When trigonal ordered WS0.5Se1.5 (No. 156) is calculated with hybrid DFT (HSE06), the calculated widest band gap in the vicinity of the Fermi level is 1.492 eV and the calculated energy gap between occupied and unoccupied states is 1.492 eV.
When neutral antisite antimony on the phosphorus sublattice (SbP) in tetragonal ordered AlP0.5Sb0.5 (No. 115) (32-atom cell) is calculated with DFT (PBE), the calculated widest band gap in the vicinity of the Fermi level is 0.709 eV and the calculated energy gap between occupied and unoccupied states is 0.709 eV.